First-principles data

Formula; Space group; Case; Functional; Remark; Surface energy [J/m2]
Sc₃BiTe₂; I4/mmm, No. 139; (110) surface, 11.7 Å slab; TM; doubtful: it includes the strain energy of another functional's geometry; 0.4
NbW₃Mo₆; P2₁/m, No. 11; (100) surface, 14.9 Å slab; rev-vdW-DF2; doubtful: it includes the strain energy of another functional's geometry; 3.5
BaRu2BP; I4mm; (100) surface, 8.0 Å film; PBEsol; -; 1.8
SmZn2Al2; I4/mmm; (100) surface, 8.3 Å film; SevenNet-l3i5 (machine-learned potential); not the ground state; 1.0
MnFe₃; P4/mmm, No. 123; (110) surface, 5.9 Å slab; r2SCAN; doubtful: it includes the strain energy of another functional's geometry; 2.6
YPd₇Si₂; I4/mmm, No. 139; (100) surface, 8.0 Å slab; PBEsol; -; 1.7
CuAsO₄; I4₁md, No. 109; (110) surface, 9.0 Å slab; r²SCAN+D3(BJ); doubtful: it includes the strain energy of another functional's geometry; 0.7
BiSF; P63mc; (11-20) surface, 4.0 Å film; PBEsol; -; 0.4
Cs₂TlMnCl₆; Fm3̄m, No. 225; (110) surface, 11.2 Å slab; r2SCAN; -; 0.2
ScTi₂Ga₄; I4/mmm, No. 139; (101) surface, 8.3 Å slab; PET-OMat-S (machine-learned potential); -; 1.3
Ni4Al; Imma; (001) surface, 11.9 Å film; MACE-MPA-0 (machine-learned potential); -; 2.5
Sc₄PdGa₃; P4/mmm, No. 123; (110) surface, 7.0 Å slab; r2SCAN; -; 1.3
Sc₅HfN₆; C2/m, No. 12; (010) surface, 4.7 Å slab; r²SCAN+SOC; doubtful: it includes the strain energy of another functional's geometry; 3.1
Ag₂HgGeSeTe₃; Cm, No. 8; (010) surface, 13.3 Å slab; HSE06; doubtful: it includes the strain energy of another functional's geometry; 0.3
Y₆PdBi₂; P6̄2m, No. 189; (101̄0) surface, 7.2 Å slab; SOGGA; doubtful: it includes the strain energy of another functional's geometry; 1.0
TaPd3; P21/m; (100) surface, 9.5 Å film; r²SCAN+SOC; doubtful: it includes the strain energy of another functional's geometry; 2.0
ordered Rb₂Se₀.₅Te₀.₅; R3̄m, No. 166; (112̄0) surface, 11.6 Å slab; LDA; doubtful: it includes the strain energy of another functional's geometry; 0.3
Ga₂SbS₄; I4/m, No. 87; (100) surface, 10.8 Å slab; AM05; doubtful: it includes the strain energy of another functional's geometry; 0.2
Ru₂CoCuAl₂; P4/mmm, No. 123; (110) surface, 6.1 Å slab; MACE-MPA-0 (machine-learned potential); -; 1.9
Sn₄OF₆; P2₁2₁2₁, No. 19; (010) surface, 10.7 Å slab; HSE06; -; 0.1
Ti₂Si; P6₃/mmc, No. 194; (101̄0) surface, 11.4 Å slab; PET-MAD-S 1.6+D3(BJ) (machine-learned potential); -; 2.7
Sc4ZnC2Bi; P-6m2; (11-20) surface, 5.0 Å film; PBEsol; -; 1.5
Ti3In; Pmmn; (001) surface, 10.5 Å film; MS-PBEl; doubtful: it includes the strain energy of another functional's geometry; 1.6
Mn₂FeB₂; P4/mbm, No. 127; (101) surface, 9.0 Å slab; HSE06; doubtful: it includes the strain energy of another functional's geometry; 2.7